Calculated properties

rhombohedral MgCd3S3Te [No. 160]
functional: PET-OMAD-S (machine-learned potential)
remark: without LO-TO splitting
highest Γ-point phonon frequency: 315 cm^-1

tetragonal CdIrCa2C [No. 123]
functional: vdW-DF-cx
mean atomic volume: 19.7 A^3/atom

tetragonal FeV5 [No. 123]
functional: hybrid DFT (HSE06)
lowest ω_opt(Γ) (< 0 if imaginary): 103.7 cm^-1

LaLuAg2Cu2Zn6 [Imm2]
functional: DFT (PBEsol)
remark: without LO-TO splitting
highest Γ-point phonon frequency: 242 cm^-1

tetragonal AgVTi2 [No. 131]
functional: DFT (r2SCAN)
lowest ω_opt(Γ) (< 0 if imaginary): 114.4 cm^-1

tetragonal SnPb2CaTe4 [No. 123], +1.2% biaxial strain in the (001) plane
functional: LDA+SOC
remark: doubtful: the gap is so narrow that the bands may be crossed or inverted
calculated minimum direct band gap: 0.171 eV

TaHfInC [P-3m1]
functional: DFT (r2SCAN)
ρ: 12.24 g/cc
nearest-neighbor distance averaged over all atoms: 2.424 Å
lattice constant a: 3.233 Å
unit-cell parameter c: 14.57 Å
mean Hf-site bond distance (CN = 3): 2.243 Å

trigonal Sn6SiC [No. 156], +0.75% biaxial strain in the (0001) plane
functional: PET-OMat-S (machine-learned potential)
mean atomic volume: 29.5 A^3/atom